A Zn atom (bonded to 4 O; 2.69 Å from the defect) at an O vacancy holding one H (charge +1; as H on metal; the missing O was bonded to 2 In, 1 Ga and 1 Zn; nearest metals Ga at 1.8 Å, Zn at 2.3 Å, In at 2.6 Å, In at 2.9 Å and In at 3.1 Å) in amorphous In-Ga-Zn oxide (In:Ga:Zn = 3:1:1) was studied in HSE06 on r²SCAN geometries (remark: such values missed their lab check; a learned potential made the glass; the sign means little, as η is near 1), where its ⁶⁷Zn quadrupolar coupling constant C_Q equals -19.2 MHz.
Within r²SCAN with semicore states, a Zn atom (bonded to 4 O at 1.91 to 2.01 Å) in amorphous Ga-Zn oxide (Ga:Zn = 1:1) (defect-free, quenched sample 6) (remark: such values missed their lab check; a learned potential made the glass) is found to have a ⁶⁷Zn quadrupolar coupling constant C_Q of 19.3 MHz.
Within r²SCAN, a Zn atom (bonded to 5 O; 2.51 Å from the defect) at interstitial H (charge +1; as a hydroxyl; nearest metals Zn at 2.5 Å, Zn at 2.5 Å, In at 2.7 Å, In at 2.7 Å and In at 2.8 Å) in non-crystalline In-Zn oxide of metal composition In:Zn = 5:1 (remark: such values missed their lab check; a learned potential made the glass) is found to have a ⁶⁷Zn quadrupolar coupling constant C_Q of -16.9 MHz and an asymmetry parameter η of the electric field gradient tensor of 0.57.
A Zn atom (bonded to 4 O; 3.83 Å from the defect) at an O vacancy holding two H (charge 0; as two H on metals; the missing O was bonded to 1 In and 3 Zn; nearest metals Zn at 1.8 Å, In at 1.8 Å, Zn at 2.2 Å, Zn at 2.7 Å and In at 3.2 Å) in amorphous In-Zn oxide (In:Zn = 1:2) was studied in LAK on r²SCAN geometries (remark: such values missed their lab check; a learned potential made the glass), where its ⁶⁷Zn quadrupolar coupling constant C_Q equals -15.2 MHz.
Within r²SCAN, a Zn atom (bonded to 4 O; 3.81 Å from the defect) at an O vacancy holding one H (charge -1; as H on metal; the missing O was bonded to 2 In and 2 Zn; nearest metals Zn at 1.8 Å, Zn at 2.0 Å, In at 2.1 Å, In at 2.6 Å and Zn at 3.8 Å) in amorphous InGaZnO4 (remark: such values missed their lab check; a learned potential made the glass; it may ionize in a larger cell; metals trap two of the electrons, and in HSE06 such forms are almost never as stable as charge +1) is found to have a ⁶⁷Zn quadrupolar coupling constant C_Q of 31.3 MHz and an asymmetry parameter η of the electric field gradient tensor of 0.33.
Within r²SCAN, a Zn atom (bonded to 4 O; 3.58 Å from the defect) at an O vacancy holding one H (charge -1; as H on metal; the missing O was bonded to 2 Ga and 1 Zn; nearest metals Ga at 1.7 Å, Zn at 1.9 Å, Ga at 2.5 Å, Zn at 3.2 Å and Ga at 3.3 Å) in amorphous 1:3:6 indium-gallium-zinc oxide (remark: such values missed their lab check; a learned potential made the glass; it may ionize in a larger cell; metals trap two of the electrons, and in HSE06 such forms are almost never as stable as charge +1) is found to have a ⁶⁷Zn quadrupolar coupling constant C_Q of -19.4 MHz and an asymmetry parameter η of the electric field gradient tensor of 0.86.
A Zn atom (bonded to 4 O; 3.58 Å from the defect) at an O vacancy holding one H (charge +1; as H on metal; the missing O was bonded to 1 Ga and 2 Zn; nearest metals Ga at 1.8 Å, Zn at 1.9 Å, Zn at 2.4 Å, Zn at 3.3 Å and Zn at 3.4 Å) in non-crystalline Ga-Zn oxide of metal composition Ga:Zn = 1:2 was studied in HSE06 on r²SCAN geometries (remark: such values missed their lab check; a learned potential made the glass), where its ⁶⁷Zn quadrupolar coupling constant C_Q equals -25.4 MHz.
Within HSE06 on r²SCAN geometries, a Zn atom (bonded to 3 O and 1 H; to 4 O without the defect; 1.74 Å from the defect) at an O vacancy holding two H (charge +2; as one H on metal and a hydroxyl; the missing O was bonded to 1 In and 2 Zn; nearest metals Zn at 1.9 Å, Zn at 2.0 Å, In at 2.2 Å, Zn at 2.7 Å and Zn at 3.1 Å) in amorphous 5:1:6 indium-gallium-zinc oxide (remark: such values missed their lab check; a learned potential made the glass) is found to have a ⁶⁷Zn quadrupolar coupling constant C_Q of -31.6 MHz.